At the SCAN+rVV10 level, a (010)-oriented surface of ZnHgCdSe3 [Cm] (4.2 Å thick) (remark: doubtful: it includes the strain energy of another functional's geometry) shows a surface energy per unit area of 0.32 J m-2.
At the PBEsol level, a neutral vacant zirconium site (next to 4 Hf and 8 Zr) in InZr6Hf [P4/mmm] (32 atoms per supercell) shows a DOS within ~0.4 eV of E_F of 1.216 states/eV per atom.
At the PBEsol level, an aluminum substitutional on germanium in Fe13Ge3 [Pm-3m] (sublattice concentration 1/6) shows a DOS within ~0.4 eV of E_F of 0.991 states/eV per atom, a spin polarization around the Fermi energy of -2.47 %, a total magnetization of the cell of 49.65 μ_B and a maximum spin magnetic moment on a single atom of 2.458 μ_B.
At the HISS level, a (100)-oriented surface of AlGa4Sb5 [I-4m2] (6.5 Å thick) shows a computed minimum direct band gap of 1.033 eV. Experimentally, Al0.2Ga0.8Sb (alloy, F-43m) has a band gap of 0.94 eV (300 K, cast ingot, p-type 8.6e17 to 2.8e18 cm-3, optical).
According to PBEsol, NbEuNaKO5 [P4/nmm] has a cell length a of 5.649 Å, a lattice constant c of 8.220 Å, a mass per unit volume of 4.899 g/cc, an average nearest-neighbor distance ⟨d_NN⟩ of 2.112 Å and a shortest interatomic distance d_min of 1.845 Å.
According to r2SCAN+D3(BJ), a neutral vacant tellurium site (next to 2 Ti and 1 Zr) in TiZrTe4 [P2/m] (24 atoms per supercell) has a mean radial shift ⟨Δr⟩ of the defect's first neighbours (negative if inward) of 0.360 Å and a maximum atomic displacement in the host lattice of 0.383 Å.
At the r2SCAN+SOC level, a neutral lanthanum-on-gold antisite defect (4-fold site) in Ga4ZnAu3La2 [P-4m2] (30 atoms per supercell) shows a DOS within ~0.4 eV of E_F of 0.417 states/eV per atom.
At the r²SCAN level, Ca3Ga2Ge2 [Immm] shows a cell volume per atom of 24.0 A^3/atom.